(111) surface of iridium with 25% of its fcc hollows occupied by oxygen in a 2×2 superstructure, surface Ir atom (bonded to 9 Ir, and to B of the adsorbate; 1.2 Å below the adsorbate-free surface's top heavy atom) beside reacted BH3 (split into B (on Ir and O), 2 × H (on Ir) and OH (with O from the slab, with no bond to the surface)), coverage 0.98 per nm²
functional: RPBE ΔSCF on r²SCAN+rVV10 geometries
remark: its lab check passed, but had no case like this; other products may be lower
Ir 4f7/2 binding energy (referenced to the Fermi level, calibrated to one measured line): 60.46 eV
Ir 4f7/2 binding energy shift relative to the substrate peak: -0.35 eV